Computed values

* ordered CdSe0.5Te0.5 (space group P-4m2), (001) plane strained biaxially by +3%, remaining dimensions unchanged: GGA-PBEsol (remark: without LO-TO splitting) highest zone-center phonon 148 cm-1